Calculated properties

Within r2SCAN with HSE06 band edges, B replacing O in baddeleyite (O2Zr) (Wyckoff 4e, neighbour shell 3 × Zr + 1 × O, d_avg = 2.21 Å) is found to have a zero phonon line (hole capture at charge +3) of 3.01 eV, a relaxation energy (hole capture at charge +3) of 1.78 eV and an emission width at 300 K (hole capture at charge +3) of 0.86 eV.

the second intermediate in the aqueous cleavage of the Si-N bond of Si(CH3)2(NH2)-NHSiH3 (a cluster model of SiCN) by HF with H3O⁺ (3 further explicit waters, etchant at 1 mol/L, its parts already together, associative path; at this point: adduct) was studied in B3LYP-D4/C-PCM, where its Si-N distance (bond to the leaving group) equals 2.050 Å, its Si-F distance (new bond) equals 1.668 Å and its angle between the new bond and the bond to the leaving group equals 84 degrees.

Within r2SCAN-D4//ωB97X-D3(BJ), the dissociative attachment process e + SiH2(NH2) → H⁻ + SiH(NH2) in the gas phase (remark: not checked against measurements) is found to have a thermochemical threshold energy at 0 K of 1.72 eV.

Within optB88-vdW//rev-vdW-DF2, SiI2OC(CH3)(CHC(CH3)(O))(ad) on the (011) face of PtSi ending in a layer of Si (b axis shortest, c axis longest) (remark: the same calculation in rev-vdW-DF2 missed its lab check) is found to have a formation energy (against CH4(g), H2O(g), SiH4(g), HI(g) and H2(g)) of 0.01 eV.

A Ga atom (bonded to 4 O; 3.63 Å from the defect) at an O vacancy holding two H (charge 0; as two H on metals; the missing O was bonded to 3 Zn; nearest metals Zn at 1.6 Å, Zn at 2.1 Å, Zn at 2.3 Å, Zn at 3.1 Å and In at 3.7 Å) in amorphous InGaZnO4 generated with a cooling rate of 270 K/ps was studied in HSE06 on r2SCAN geometries (remark: such values missed their lab check; a learned potential made the glass; the sign means little, as η is near 1), where its quadrupole coupling C_Q of ⁷¹Ga equals 13.6 MHz.

Within LDA, the Ruddlesden-Popper phase Ca3Ti2O7 (stress-free, space group Cmc21, the ideal Ruddlesden-Popper cell's axes a ≤ b, single domain at 0 K and fixed strain) (remark: the same calculation in r2SCAN+rVV10 missed its lab check; the cell is polar, so this may be a frozen ferroelectric's response) is found to have a lowest principal static permittivity of 24.6, a middle principal static permittivity of 72.0 and a highest principal static permittivity of 79.1.

Within scalar-relativistic LDA, the fluorine–scandium neutral-atom pair in isolation (lowest-energy state found, with respect to the isolated atoms) (remark: not checked against measurements) is found to have an interaction energy (0.4 Å apart) of 857.3 eV, an interaction energy (0.45 Å apart) of 635.4 eV, an interaction energy (0.5 Å apart) of 466.9 eV, an interaction energy (0.6 Å apart) of 249.5 eV, an interaction energy (0.7 Å apart) of 136.4 eV and an interaction energy (0.8 Å apart) of 77.23 eV.

Within r2SCAN+rVV10, PF3 adsorbed on the hydroxylated α-Al2O3 (0001) surface (15.3 bridging OH nm⁻²) (adsorbed as the whole molecule, 0.73 per square nanometre) is found to have a net Bader charge on the adsorbate of -0.05 e and a vacuum level shift on adsorption of 0.36 eV.

A C atom (in CH4O2S, which has no bond to the surface; bonded to 3 H and S) of reacted MeSO3H (split into CH4O2S (with no bond to the surface) and O (on Si)) on Si(100)-(2×1), with one OH and one H on each dimer, and every OH on the same side of the row (coverage 0.85 per nm²) was studied in PBEsol ΔSCF on r2SCAN+rVV10 geometries (remark: its lab check passed, but had no case like this; other products may be lower), where its core-level C 1s binding energy (from the vacuum level of the adsorbate-free surface, calibrated to one measured line) equals 289.59 eV.

Cr migration by the interstitial mechanism in HfO2 (Pca21) (path: the lowest for long-range travel along one line, charge +3) was studied in PBEsol (remark: the supercell may bias an open shell's anisotropy; not checked against measurements), where its slope of the migration barrier with tensile biaxial strain in the (001) plane equals 83 meV/% and its slope of the migration barrier with tensile strain under uniaxial stress along [100] equals 60 meV/%.

H* + MoO(OH)* → H2O* + MoO* on Si-terminated Mo3Si(110) was studied in optB88-vdW//rev-vdW-DF2 (remark: the same calculation in rev-vdW-DF2 missed its lab check; the saddle is only one stage's, and another may be higher; DFT didn't follow the whole path), where its activation barrier from the separately adsorbed reactants equals 1.10 eV.

Within r2SCAN, interstitial Ge in zinc-blende SiGe (F-43m) (an ordered alloy, net spin 0 μB at charge +2 and 1 μB at charge +1) (remark: one charge is never the lowest (negative U)) is found to have a mass-weighted displacement ΔQ between the charge states (+2/+1) of 1.53 amu^½ Å and a largest displacement of an atom between the charge states (+2/+1) of 0.07 Å.